| Crystal | Symmetry | Case | Method | Remark | Formation energy [eV] |
|---|---|---|---|---|---|
| Ta$_2$W$_2$Se$_5$Te$_3$ | P1 | neutral vacancy on the tungsten sublattice (next to 3 Se and 3 Te), 24-atom cell, from the pure elements | r2SCAN+rVV10 | - | 1.78 |
| CuCoCr$_4$S$_8$ | F$\bar{4}$3m | neutral copper self-interstitial, 28-atom cell, from the pure elements | rMS-RPBEl | doubtful: it includes the strain energy of another functional's geometry | 0.81 |
| ordered Ba$_{0.5}$Sr$_{0.125}$Ca$_{0.375}$ | P4/mmm | neutral vacancy on the barium sublattice, 32-atom cell, from the pure elements | PET-OMat-S (machine-learned potential) | - | 0.99 |
| Sn$_3$Ge$_7$Si$_2$ | P3m1 | neutral germanium antisite on the tin site (next to 1 Ge and 3 Sn), 36-atom cell, from the pure elements | PBEsol | - | -0.29 |